DFT results

a free-standing (100) film of 6 cation layers cut from polar orthorhombic (Pca21) Hf0.5Zr0.5O2, polar axis c, Hf and Zr in alternate planes, 1×2 cell, bare, doped with 2 In for Hf and 1 O vacancy per 51 Å² cell, dopants in the outermost cation layer at the face with the lower vacuum level before doping / r2SCAN+rVV10 (remark: not checked against measurements; the doped film is only metastable) / mean effective coordination number of In: 4.25 / mean bond length of In: 2.064 Å / mean Bader charge of In: 1.88 e / shortest distance from In to In: 3.62 Å / shortest distance from In to O vacancy: 2.45 Å / mean change in the bond vectors far from the dopants: 0.01 Å
Re cluster with 4 atoms on Cu(111), most stable configuration found, no reaction with the surface / RPBE (remark: the same calculation in r2SCAN+rVV10 missed its lab check) / binding energy per atom against isolated adatoms (positive if bound): 2.37 eV / energy to detach one atom as an isolated adatom: 3.71 eV / energy per atom relative to the bulk metal: 2.39 eV / binding energy per atom against free atoms (positive if bound): 4.65 eV / energy to split into adsorbed clusters of 2 and 2 atoms: 4.05 eV